Nb2V4O9 [P1]; HSE06; calculated minimum direct band gap: 1.07 eV